Computed values

According to HSE06 on r2SCAN geometries, an O atom (neighbours Ga at 1.88 Å (which has 4 O), Ga at 1.92 Å (4 O), In at 2.23 Å (4 O); 2.97 Å from the defect) at an O vacancy holding one H (charge 0; as H on metal; the missing O was bonded to 1 In and 2 Ga; nearest metals Ga at 1.7 Å, Ga at 1.7 Å, Zn at 2.9 Å, In at 3.4 Å and Zn at 3.5 Å) in a-InGaZnO4 model prepared by cooling at 270 K/ps (remark: a learned potential made the glass; this form is never the stable one in HSE06) has a spin-up minus spin-down s-electron count in the atomic PAW sphere of 0.007 electrons and an atomic p spin population (PAW sphere) of 0.053 electrons.